First-principles data

Compound; Case; Method; Remark; E_m (hop into adjacent Ta vacancy) [eV]
Pd at an Ta site in a-Ta₅₀C₂₅N₂₅; mean of the per-site values; RPBE on r2SCAN geometries; "not checked against measurements; a learned potential made the glass; some hops end in hardly any well; sites were chosen for an easy hop of the host's atom"; 0.18
Pd at an Ta site in a-TaC; mean of the per-site values; r²SCAN; "not checked against measurements; a learned potential made the glass; some hops end in hardly any well; sites were chosen for an easy hop of the host's atom"; 0.87
B at an Ta site in a-Ni₅₀Ta₅₀; mean of the per-site values; RPBE on r2SCAN geometries; "not checked against measurements; a learned potential made the glass; only 1 site gave a value; sites were chosen for an easy hop of the host's atom"; 0.80